{"compound": "Li4HgSb2", "space_group": "R-3m, No. 166", "method": "r²SCAN+rVV10", "in-plane electron effective mass m*_ab [m_0]": 0.55, "m_e* along c [m_0]": 0.28}
{"compound": "Cs2SeCl2F4", "space_group": "I4/mmm", "method": "r²SCAN+rVV10", "in-plane electron effective mass m*_ab [m_0]": 42, "m_e* along c [m_0]": 0.24}
{"compound": "LiH2F3", "space_group": "Pnma", "method": "r²SCAN+rVV10", "electron effective mass along a [m_0]": 0.63, "m_e* along c [m_0]": 0.67, "m_e* along b [m_0]": 0.69}
{"compound": "Cs6Br3ClF2", "space_group": "C2/m, No. 12", "method": "r²SCAN+rVV10", "effective mass of electrons at an angle of 5° to the normal of the ab plane [m_0]": 0.41, "m_e* perpendicular to that axis [m_0]": 0.40}
{"compound": "NaLaEuH6", "space_group": "P3, No. 143", "method": "r²SCAN", "in-plane electron effective mass m*_ab [m_0]": 1.2, "m_e* along c [m_0]": 0.70}
{"compound": "CsAs2Se4", "space_group": "P-1, No. 2", "method": "r²SCAN+rVV10", "electron effective mass m_e* at 28° to [01−1] [m_0]": 0.52, "electron effective mass m_e* at 20° to [1−1−1] [m_0]": 0.74, "electron effective mass m_e* at 15° to [111] [m_0]": 1.9}
{"compound": "C10H8N2O4S", "space_group": "P-1, No. 2", "method": "r²SCAN+rVV10", "electron effective mass m_e* at 14° to [10−1] [m_0]": 1.7, "electron effective mass m_e* at 15° to [1−10] [m_0]": 4.3, "electron effective mass m_e* at 12° to [111] [m_0]": 16}
{"compound": "NaMg2RuH7", "space_group": "P63/mmc, No. 194", "method": "r²SCAN", "in-plane electron effective mass m*_ab [m_0]": 0.71, "m_e* along c [m_0]": 1.2}
{"compound": "Ra3SrBi2O9", "space_group": "P-3m1, No. 164", "method": "r²SCAN", "in-plane electron effective mass m*_ab [m_0]": 0.23, "m_e* along c [m_0]": 0.29}
{"compound": "Na2CdSnS4", "space_group": "I-4, No. 82", "method": "r²SCAN+rVV10", "in-plane electron effective mass m*_ab [m_0]": 0.34, "m_e* along c [m_0]": 0.33}
{"compound": "Er2O2Se", "space_group": "P-3m1, No. 164", "method": "r²SCAN", "in-plane electron effective mass m*_ab [m_0]": 0.58, "m_e* along c [m_0]": 0.77}
{"compound": "Rb2SrI2Cl2", "space_group": "I4/mmm", "method": "r²SCAN+rVV10", "in-plane electron effective mass m*_ab [m_0]": 0.37, "m_e* along c [m_0]": 0.39}
{"compound": "NiRhNbO6", "space_group": "P42nm", "method": "r²SCAN+U", "in-plane electron effective mass m*_ab [m_0]": 2.5}
{"compound": "CaLaMnTiO6", "space_group": "Pc, No. 7", "method": "r²SCAN+U", "effective electron mass along c* [m_0]": 0.45, "m_e* along b [m_0]": 1.1, "electron effective mass along a [m_0]": 1.1}
{"compound": "Rb2FeSnCl6", "space_group": "Immm", "method": "r²SCAN+U+rVV10", "electron effective mass along a [m_0]": 1.4, "m_e* along c [m_0]": 2.5, "m_e* along b [m_0]": 2.7}
{"compound": "CsK2ZrCl8", "space_group": "P2/m", "method": "r²SCAN+rVV10", "electron effective mass along a [m_0]": 0.070}
{"compound": "C20H28N4NiO14", "space_group": "P-1", "method": "r²SCAN+rVV10", "m_e* at 22° from a [m_0]": 5.9, "m_e* at 19° from b [m_0]": 22}
{"compound": "Na3Co3MnO8", "space_group": "R-3m, No. 166", "method": "r²SCAN+U", "in-plane electron effective mass m*_ab [m_0]": 1.4, "m_e* along c [m_0]": 2.8}
{"compound": "CsV(PO4)2", "space_group": "C2/m, No. 12", "method": "r²SCAN", "m_e* along b [m_0]": 0.69, "m_e* at 2° from a [m_0]": 5.5, "effective mass of electrons at an angle of 2° to the normal of the ab plane [m_0]": 35}
{"compound": "Rb4SnSiSe6", "space_group": "P1", "method": "r²SCAN+rVV10", "electron effective mass at 4° from the c axis [m_0]": 0.94, "electron mass in a direction 20° away from the perpendicular to the b–c plane [m_0]": 1.3, "electron effective mass perpendicular to the ac plane [m_0]": 3.6}
{"compound": "Ba3SrOs2O9", "space_group": "P-3m1, No. 164", "method": "r²SCAN", "in-plane electron effective mass m*_ab [m_0]": 1.5, "m_e* along c [m_0]": 2.1}
{"compound": "C13H13ClCuN2O2", "space_group": "P-1, No. 2", "method": "r²SCAN+rVV10", "m_e* at 14° from b [m_0]": 26, "effective mass of electrons at an angle of 21° to the normal of the ab plane [m_0]": 33}
{"compound": "Rb2SrZrSe4", "space_group": "P2/m, No. 10", "method": "r²SCAN+rVV10", "m_e* along b [m_0]": 0.29, "m_e* along [101] [m_0]": 1.3, "electron effective mass m_e* at 4° to [10−1] [m_0]": 5.6}
{"compound": "Na2TlInCl6", "space_group": "R3", "method": "r²SCAN+rVV10", "in-plane electron effective mass m*_ab [m_0]": 2.9, "m_e* along c [m_0]": 2.3}
{"compound": "Na2CdTe2", "space_group": "Ibam", "method": "r²SCAN+rVV10", "m_e* along c [m_0]": 0.20, "electron effective mass along a [m_0]": 0.21, "m_e* along b [m_0]": 0.22}
{"compound": "NaRaScSi2O7", "space_group": "P21/m", "method": "r²SCAN", "effective mass of electrons at an angle of 8° to the normal of the ab plane [m_0]": 0.46, "m_e* along b [m_0]": 0.52, "m_e* at 8° from a [m_0]": 0.53}
{"compound": "Rb2BaPa2O7", "space_group": "I4/mmm, No. 139", "method": "r²SCAN", "in-plane electron effective mass m*_ab [m_0]": 10}
{"compound": "Zn2Co3O8", "space_group": "P-1, No. 2", "method": "r²SCAN+U", "electron effective mass m_e* at 16° to [10−1] [m_0]": 4.7, "electron effective mass m* along a direction tilted 16° from the reciprocal axis b* [m_0]": 14, "electron effective mass m_e* at 8° to [101] [m_0]": 21}
{"compound": "CdH2Se2O8", "space_group": "P21/c", "method": "r²SCAN", "electron effective mass at 6° from the c axis [m_0]": 0.48, "electron mass in a direction 6° away from the perpendicular to the b–c plane [m_0]": 0.49, "m_e* along b [m_0]": 0.56}
{"compound": "BiCu3Se3", "space_group": "R-3", "method": "r²SCAN", "in-plane electron effective mass m*_ab [m_0]": 0.23, "m_e* along c [m_0]": 0.96}
{"compound": "Na3Ca2NpSe6", "space_group": "C2/m, No. 12", "method": "r²SCAN+rVV10", "electron effective mass along a [m_0]": 1.4, "m_e* along b [m_0]": 19, "effective electron mass along c* [m_0]": 32}
{"compound": "K2PbGeBr6", "space_group": "R3, No. 146", "method": "r²SCAN+rVV10", "in-plane electron effective mass m*_ab [m_0]": 0.64, "m_e* along c [m_0]": 0.52}